DFT results

| Crystal | System | Method | Remark | Infrared intensity (per cell, field normal to the surface) [km/mol] |
|---|---|---|---|---|
| α-cristobalite SiO2(101) with 4.9 single silanols per nm² | band of the bend of CH bonded to two C and Ru (mixed with the C-C stretch of CH bonded to two C and Ru; the highest in wavenumber of 5 such; 2 modes per cell) at the reacting site before the step O-Ru(C5H5)* + H2O → O-Ru(OH)* + CpH (earlier: RuCp2 binds at O-H and loses Cp as CpH), 1.6 nm² cell | rev-vdW-DF2 | not checked against measurements | 0.6 |